Simulation summary

When FeIrZn (Imm2) is calculated with r2SCAN, the magnetic moment per atom is 1.2 μB per atom.
We ran r2SCAN+rVV10 on NbSe2 (P-6m2) and found that its magnetic moment per atom is 0.3 μB per atom.
We ran r2SCAN on YbCo6Ge6 (P6/mmm) and found that its magnetic moment per atom is 0.0 μB per atom.
We ran r2SCAN on Sc2Mn12Si7 (P-6) and found that its magnetic moment per atom is 0.0 μB per atom.
When CrFeAl12 (Amm2) is calculated with r2SCAN, the magnetic moment per atom is 0.0 μB per atom.
We ran r2SCAN on V2W (P-3m1) and found that its magnetic moment per atom is 0.1 μB per atom.
When LiSrCrF6 (P312) is calculated with r2SCAN+U, the magnetic moment per atom is 0.3 μB per atom.
When YSc2Al (Immm) is calculated with r2SCAN, the magnetic moment per atom is 0.0 μB per atom.
When Sr2LaPuO6 (P21/c) is calculated with r2SCAN, the magnetic moment per atom is 0.0 μB per atom.
We ran r2SCAN on ScZr2Ir4Zn (R-3m) and found that its magnetic moment per atom is 0.1 μB per atom.
When Sr3Mn2O6 (I4/mmm) is calculated with r2SCAN+U, the magnetic moment per atom is 0.0 μB per atom.
We ran r2SCAN+U+rVV10 on Cs2CdCrCl6 (I4/mmm) and found that its magnetic moment per atom is 0.4 μB per atom.
We ran r2SCAN+U+rVV10 on BiCu3O2(SeO3)2Br (Pmmn) and found that its magnetic moment per atom is 0.2 μB per atom.
We ran r2SCAN on Fe4PdPt15 (P4/mmm) and found that its magnetic moment per atom is 0.0 μB per atom.
We ran r2SCAN on CsK2HgF6 (P21/c) and found that its magnetic moment per atom is 0.0 μB per atom.
We ran r2SCAN+U on KMnAlO4 (P2/m) and found that its magnetic moment per atom is 0.0 μB per atom.
We ran r2SCAN+U on Ba2SrPuO6 (P21/c) and found that its magnetic moment per atom is 0.0 μB per atom.
When CrPt5 (P-62m) is calculated with r2SCAN, the magnetic moment per atom is 0.0 μB per atom.
When RbYCo2Cl8 (C2/m) is calculated with r2SCAN+U+rVV10, the magnetic moment per atom is 0.0 μB per atom.
We ran r2SCAN on BiSc2OsO8 (Cmmm) and found that its magnetic moment per atom is 0.0 μB per atom.
We ran r2SCAN on TiZn12 (I4/mmm) and found that its magnetic moment per atom is 0.0 μB per atom.
When Nb2VS4 (C2/m) is calculated with r2SCAN, the magnetic moment per atom is 0.0 μB per atom.
When FeI3Br4 (Imm2) is calculated with r2SCAN+U+rVV10, the magnetic moment per atom is 0.0 μB per atom.
When Rb3PuBr7 (Cm) is calculated with r2SCAN+rVV10, the magnetic moment per atom is 0.0 μB per atom.
We ran r2SCAN+rVV10 on Tl2Cr2GeSe6 (C2/m) and found that its magnetic moment per atom is 0.0 μB per atom.
When YHfFe4 (F-43m) is calculated with r2SCAN, the magnetic moment per atom is 1.2 μB per atom.
We ran r2SCAN+rVV10 on Am2Se2S (Cmcm) and found that its magnetic moment per atom is 2.4 μB per atom.
We ran r2SCAN on Cs2RbAg2F7 (I4/mmm) and found that its magnetic moment per atom is 0.0 μB per atom.
We ran r2SCAN+U on Fe2Ti3W(PO4)6 (P1) and found that its magnetic moment per atom is 0.1 μB per atom.
When Li2MnF6 (P-3m1) is calculated with r2SCAN+U, the magnetic moment per atom is 0.3 μB per atom.
When Sc4ZnSnN2 (P-6m2) is calculated with r2SCAN, the magnetic moment per atom is 0.0 μB per atom.
When Ti6Co2Rh (Immm) is calculated with r2SCAN, the magnetic moment per atom is 0.0 μB per atom.